Calculations on Al-substituted InAs (F-43m, 3.12% Al occupancy on the In site, 5.6×10²⁰ cm⁻³) (periodically repeated neutral impurity, at the pure host's r2SCAN+rVV10 lattice constants, SOC not included) with r2SCAN (remark: not checked against measurements) yield an electron–dopant scattering potential (rms matrix element × cell volume) for states 0.90 Å⁻¹ apart and 1.27 eV from the band edge of 38 eV Å³. With TASK on r²SCAN geometries, we obtain for I-doped InGaZnO4 (R3m, 1.56% of O sites, 7.7×10²⁰ cm⁻³) (Ga and Zn on distinct layers, neutral supercell dopants, site coordinated by 1 Ga + 3 Zn, host r2SCAN lattice constants, SOC neglected) (remark: not checked against measurements) an electron–dopant scattering potential (rms matrix element × cell volume) for states 0.60 Å⁻¹ apart and 1.09 eV from the band edge of 19 eV Å³. Calculations on the 3C polytype of SiC (F-43m) in which vanadium substitutes for 1.56% of the silicon atoms (7.6×10²⁰ dopants per cm³) (neutral dopants in a periodic supercell, lattice constants fixed at the undoped r2SCAN values, -42m site symmetry, without SOC) with LAK on r²SCAN geometries (remark: not checked against measurements; another form is close in energy, and other methods may prefer it) yield an electron–dopant scattering potential (rms matrix element × cell volume) for states 1.44 Å⁻¹ apart and 0.00 eV from the band edge of 4 eV Å³. Calculations on rutile GeO2 (P42/mnm) containing 1.5×10²¹ cm⁻³ substitutional Hf on Ge sites (4.17% site fraction) (neutral dopants arranged periodically, fixed undoped r2SCAN cell, without spin-orbit interaction) with TASK on r²SCAN geometries (remark: not checked against measurements) yield an electron–dopant scattering potential (rms matrix element × cell volume) for states 0.73 Å⁻¹ apart and 1.54 eV from the band edge of 31 eV Å³. With r2SCAN, we obtain for R3m-phase InGaZnO4 doped on the Ga site at Ta/(Ta + Ga) = 11.1 at.% (1.4×10²¹ Ta atoms/cm³) (ordered uncharged dopants of point symmetry m, crystal with separate gallium and zinc layers, r2SCAN-optimized lattice of the undoped material, spin-orbit effects ignored) (remark: not checked against measurements; another form is close in energy, and other methods may prefer it) an electron–dopant scattering potential (rms matrix element × cell volume) for states 0.73 Å⁻¹ apart and 1.51 eV from the band edge of 56 eV Å³. With r2SCAN, we obtain for R3m-phase InGaZnO4 doped on the Zn site at Lu/(Lu + Zn) = 11.1 at.% (1.4×10²¹ Lu atoms/cm³) (Ga and Zn ordered into separate layers, periodic impurities in the neutral charge state, lattice vectors from r2SCAN before doping, SOC off) (remark: not checked against measurements) an electron–dopant scattering potential (rms matrix element × cell volume) for states 0.73 Å⁻¹ apart and 1.51 eV from the band edge of 5 eV Å³. With LAK on r²SCAN geometries, we obtain for C-substituted InN (P63mc, In-site dopant fraction 1.39%, dopant density 4.5×10²⁰ cm⁻³) (dopants neutral and periodically arranged, cell fixed at undoped r2SCAN, Wyckoff site symmetry m, no SOC) (remark: not checked against measurements) an electron–dopant scattering potential (rms matrix element × cell volume) for states 0.37 Å⁻¹ apart and 0.90 eV from the band edge of 5 eV Å³. With TASK on r²SCAN geometries, we obtain for Sb-doped MgZnO2 (Pmc2₁) with 3.12% of the Zn sites replaced by Sb (6.6×10²⁰ cm⁻³) (ordered alloy host, neutral dopants in a periodic supercell, lattice fixed at undoped r2SCAN values, C_s site, without spin-orbit coupling) (remark: not checked against measurements; another form is close in energy, and other methods may prefer it) an electron–dopant scattering potential (rms matrix element × cell volume) for states 0.56 Å⁻¹ apart and 0.78 eV from the band edge of 180 eV Å³. With TASK on r²SCAN geometries, we obtain for In-site-doped In2O3 (Ia-3) with [Zr]/([Zr] + [In]) = 1.56% (4.8×10²⁰ cm⁻³) (periodic supercell, dopant charge state q = 0, site next to 6 O, undoped r2SCAN cell parameters, site point group 2, SOC not included) (remark: not checked against measurements; another form is close in energy, and other methods may prefer it) an electron–dopant scattering potential (rms matrix element × cell volume) for states 0.54 Å⁻¹ apart and 0.99 eV from the band edge of 57 eV Å³.